First-principles data

Crystal	Space group	System	Theory	Remark	Result
intermetallic WMo2	C2/m	-1% biaxial strain in the (001) plane	PBE	-	mean density of states in a window of roughly ±0.2 eV centred on EF 0.540 states/eV per atom
Pb2Si3C2Ge3	R3m	-	PBEsol	doubtful: it includes the strain energy of another functional's geometry	E_f 0.50 eV per atom
InGaO3 (indium gallium oxide)	R3c	+0.8% biaxial strain in the (0001) plane	PBEsol	without LO-TO splitting	ω_max(Γ) 621 cm⁻¹
Ba3Fe2O5F2	I4/mmm	-	PBE+U	-	atomic volume 15.3 Å³/atom
Mg4SSeTe2	P-42m	-	PBEsol	-	lowest optical phonon frequency at Γ (imaginary shown as negative) 55.38 cm⁻¹
intermetallic Th2In	I4/mcm	-	LDA	-	calculated energy band gap 0.00 eV
TiVSi4 (titanium vanadium silicide)	Amm2	-	PBE	-	E_f -0.42 eV per atom
ZnSiN2	P3m1	at 9 GPa	MACE-MPA-0 (machine-learned potential)	-	atomic volume 10.3 Å³/atom